First-principles data

## bare Cu(111), Cl atom (bonded to Al, and to Cu of the surface; one of 2 alike) of intact adsorbed AlMeCl2, coverage 1.14 per nm²
r2SCAN ΔSCF on r2SCAN+rVV10 geometries results
remark: not checked against measurements
core-level Cl 2p3/2 binding-energy shift (relative to Cl bonded to Al in gaseous AlMeCl2, after adding the adsorbate-free surface's work function): -2.47 eV
initial-state part of the Cl 2p3/2 shift (relative to Cl bonded to Al in gaseous AlMeCl2, after adding the adsorbate-free surface's work function): 0.43 eV
final-state (screening) part of the Cl 2p3/2 shift (relative to Cl bonded to Al in gaseous AlMeCl2, after adding the adsorbate-free surface's work function): -2.90 eV

## 3C-SiC [F-43m], S migration by the vacancy mechanism, path: the lowest for long-range travel, on Si's site, paired with a vacancy of Si, charge 0
hybrid DFT (HSE06) results
remark: not checked against measurements
activation barrier for hopping: 4.73 eV
migration volume (positive if pressure raises the barrier): 1.3 Å3
minimum ∂E_m/∂ε_biax over orientations, (001) plane, tensile strain positive: -145 meV/%
highest slope of migration energy vs. tensile biaxial strain in the (001) plane among hop orientations: 211 meV/%
minimum strain derivative of the migration barrier over orientations, uniaxial stress along [110] (tensile strain positive): -89 meV/%
max. dE_m/dε over orientations (uniaxial stress ∥ [110], tensile ε > 0): 166 meV/%

## baddeleyite (zirconium oxide), Hf_Zr–Ta_Zr pair, charge 0, spin 1/2, about C1 symmetry, nucleus: Hf with 7 O at 2.05 to 2.26 Å, part of the defect, 3.45 Å from the atom with the most spin
r2SCAN on HSE06 geometries results
local spin population from Voronoi analysis: 0.000 electrons

## Pt (platinum) [Fm-3m, #225], bound vacancy–iodine pair, I in 12-fold Pt coordination
DFT (r2SCAN) results
remark: run without spin, though r2SCAN would give the crystal moments
closest I-Pt contact: 2.84 Å
distance from I to the nearest ideal Pt lattice site (vacant): 0.00 Å

## wet-etch step in which aqueous H2F3⁻ breaks the Si-O bond of Si(OH)2-O in a Si(OH)2O(SiH2O) ring model of strained SiO2, associative pathway, 3 additional explicit waters, etchant concentration 1 mol/L
r2SCAN-D4/SMD//B3LYP-D4 results
remark: this method missed its lab check; in ωB97M-V/SMD it lies below a neighboring minimum, so is no barrier from that side
G(TS2) − G(separated reactants) for Si–O bond breaking with H transfer at 25 °C: -43.2 kJ mol⁻¹

## diffusion of Si along the fcc Ir Σ5 (310)[001] symmetric tilt GB
DFT (PBEsol) results
remark: the same calculation in r2SCAN missed its lab check
substitutional silicon energy relative to the most stable silicon state there: 0.00 eV
relative energy of the substitutional Si–vacancy pair on Ir sites, referenced to the most stable Si state there: 1.40 eV
energy of interstitial or interstitialcy Si above the most favourable Si configuration there: 0.03 eV

## InGaZnO4 [P2/m], Sn on Ga's site next to a vacancy of Zn, with its cations ordered, net spin 1 μB at charge 0 and 0 μB at charge -1
DD-r2SCAN results
remark: one charge is never the lowest (negative U)
E(0/-1) - E_VBM: 1.53 eV
E_CBM - E(0/-1): 2.55 eV

## tantalum atom replacing sulfur in a free-standing 2H-MoS2 monolayer
hybrid DFT (HSE06) results
remark: such sites, shapes and spins missed their lab check
total magnetic moment (spin only) in charge state +1: 0.0 Bohr magnetons
d_min(Ta–Mo) in charge state +1: 2.54 Å
Bader charge of the Ta atom in charge state +1: 1.13 e
total magnetic moment (spin only) in charge state 0: 1 Bohr magnetons
d_min(Ta–Mo) in charge state 0: 2.59 Å
Bader charge of the Ta atom in charge state 0: 1.02 e

## β-trisilicon tetranitride, point defect Ag_Si, charge +1, spin 2, about Cs symmetry, nucleus: Si with 4 N at 1.71 to 1.76 Å, 1.76 Å from the atom with the most spin, the lower in axial coupling's size of 2 such
DD-PBE0 on HSE06 geometries results
remark: the ground state is unsure
local spin population from Voronoi analysis: 0.004 electrons

## amorphous In-Ga oxide (In:Ga = 1:2), Ga atom (bonded to 4 O; to 5 O without the defect; 3.05 Å from the defect) at interstitial H (charge -1; as a hydroxyl; nearest metals In at 2.5 Å, In at 2.5 Å, In at 2.5 Å, Ga at 2.9 Å and Ga at 3.1 Å)
LAK on r2SCAN geometries results
remark: such values missed their lab check; a learned potential made the glass; metals trap two of the electrons, and in HSE06 such forms are almost never as stable as charge +1; includes a lasting rearrangement of the glass
C_Q(⁷¹Ga): 19.5 MHz

## an extra Sb atom in amorphous Ti37Al27C36, relaxed from the largest voids, mean over sites
PBEsol on r2SCAN geometries results
remark: not checked against measurements; a learned potential made the glass; an estimate, as the glass settled further at some sites
formation energy in the Sb-rich limit (bulk Sb reference): 0.91 eV

## amorphous In-Ga-Zn oxide (In:Ga:Zn = 2:1:2), Zn atom (neighbours O at 1.91, 1.99 and 1.99 Å; H at 1.76 Å; nearest metal In at 2.93 Å; 1.76 Å from the defect) at an O vacancy with one H 3.3 Å away (charge 0; as H on metal; the missing O was bonded to 1 In, 1 Ga and 1 Zn; the metals nearest to the vacant site are In at 1.7 Å, Zn at 2.1 Å, In at 2.2 Å, Ga at 3.4 Å and In at 3.5 Å)
LAK on r2SCAN geometries results
remark: not checked against measurements; a learned potential made the glass; the isotropic part lacks core polarization; this form is never the stable one in HSE06
isotropic value of the ⁶⁷Zn hyperfine A tensor: -14.5 MHz
⁶⁷Zn HFC tensor principal value of least magnitude: -12.5 MHz
principal ⁶⁷Zn hyperfine coupling constant of intermediate magnitude: -14.2 MHz
largest-magnitude principal component of the zinc-67 hyperfine interaction: -16.9 MHz